Calculated properties

Within r2SCAN, an O atom (bonded to 1 Ga and 2 Zn; 2.71 Å from the defect) at interstitial H (charge -1; as H on metal; nearest metals In at 1.8 Å, Zn at 2.0 Å, Zn at 2.4 Å, Zn at 2.5 Å and In at 3.2 Å) in low-density amorphous InGaZnO$_4$ (5.24 g/cm³) (remark: not checked against measurements; a learned potential made the glass; usually not the lowest form at this charge; without the cell's charged background, about 0.2 eV higher per unit of positive charge; with the core hole its sign may differ) is found to have an initial-state contribution to the O 1s binding energy shift from the average over O atoms in the defect-free film of -0.13 eV and an O 1s binding energy shift in the initial-state approximation, relative to the same atom without the defect of -0.11 eV.